compound	system	method	remark	¹⁷O NMR quadrupolar coupling parameter C_Q [MHz]
low-density amorphous InGaZnO₄ (4.75 g/cm³)	O atom (bonded to 2 In and 1 Ga; 3.10 Å from the defect) at interstitial H (charge -1; as a hydroxyl; nearest metals Ga at 2.4 Å, In at 2.5 Å, Zn at 2.7 Å, In at 2.9 Å and In at 3.0 Å)	LAK on r2SCAN geometries	such values missed their lab check; a learned potential made the glass; metals trap two of the electrons, and in HSE06 such forms are almost never as stable as charge +1	3.22